{"formula": "magnesium beryllium chloride Mg₂BeCl₆", "sg": "C2", "xc": "r2SCAN+rVV10", "mean atomic volume [A^3/atom]": 20.5}